Simulation summary

SevenNet-0 (machine-learned potential) predicts that RuNi2Si6 (space group P-3m1, #164) has a volume per atom of 14.0 Å3/atom.